DFT results

1. P-doped Σ11 (332)[1-10] symmetric tilt grain boundary in bcc Mo, Mo-site substitution at the site of greatest compression, GB area per solute 0.93 nm²: r2SCAN (remark: this method missed its lab check) segregation energy relative to a substitutional site in bulk Mo (negative = favorable segregation) -0.81 eV